DFT results

We ran PBEsol on a C_i center in zincblende Ge0.5Si0.5 (F-43m) (ordered cell, defect charge +1, 1 unpaired spin) (remark: from a small supercell, whose images affect the defect strongly) and found that its separation between the carbon atom and each of its 2 nearest silicon atoms is 1.83 Å, its C–Si stretching force constant for the 2 nearest Si neighbors is 14.5 eV/Å², its d(C–Ge) to the closest Ge atom is 1.89 Å and its radial force constant of the shortest C–Ge pair is 14.9 eV/Å².